Simulation summary

TaMoN2 (tantalum molybdenum nitride) (#25) by HSE06 (remark: without LO-TO splitting) → top zone-centre optical mode 627 cm^-1
CaAl2C2 (calcium aluminum carbide) (#164) by PET-OMAD-S (machine-learned potential) → atomic volume 13 Å^3/atom
TiTa4 (R-3m) by PBEsol → lattice constant a 4.623 Å, unit-cell parameter c 14.10 Å, calculated density 14.73 g/cm3, average nearest-neighbor distance 2.792 Å
Cu2HgSnSeSTe2 (P1) by PET-OMAD-S (machine-learned potential) → Hill shear modulus 19.69 GPa, Hill Young's modulus EH 52.84 GPa, highest Γ-point phonon frequency of the simulation cell 294.5 cm^-1, E_mix (ref. Cu2HgSnSe2Te2 and Cu2HgSnS2Te2, both C2) -0.031 meV per atom, νH 0.342, polycrystalline longitudinal sound velocity 3.535 km s⁻¹
Ru-Al compound Ru2Al (#164), on the lattice of Cu2Al by r2SCAN → DOS within ~0.2 eV of EF 0.311 states/eV per atom, spin polarization around the Fermi energy -24.25 %, maximum spin magnetic moment on a single atom 1.410 Bohr magnetons
Cd2HgZn3S6 (cadmium mercury zinc sulfide) (#156), -2% biaxial strain in the (10-10) plane by r2SCAN → unit-cell parameter c 19.36 Å, calculated density 5.116 g/cm3, average nearest-neighbor distance 2.378 Å, shortest Zn nearest-neighbour distance 2.298 Å, maximum distance from Zn to its first-shell neighbors 2.404 Å, out-of-plane strain normal to (10-10) 2.127 %
YHfPt4Si2 (yttrium hafnium platinum silicide) (#187) by LDA → DOS within ~0.2 eV of EF 0.175 states/eV per atom
KLi2As (potassium lithium arsenide) (#160) by r2SCAN → calculated minimum vertical band gap 0.644 eV
MnAg8 (I4/mmm) by SevenNet-l3i5 (machine-learned potential) (remark: not the ground state) → bulk elastic modulus 99 GPa
TiFeCoSi (F-43m) by PBEsol → DOS within ~0.2 eV of EF 0.500 states/eV per atom, ⟨vF⟩ 2.205 10⁵ m/s, spin polarization around the Fermi energy 94.66 %, maximum spin magnetic moment on a single atom 0.585 Bohr magnetons
SnGe2SiS8 (P-4) by r2SCAN → atomic volume 25 Å^3/atom
Cs-Rb-Cd-Bi compound CsRbCd2Bi2 (#99) by PBEsol (remark: without LO-TO splitting) → top zone-centre optical mode 123 cm^-1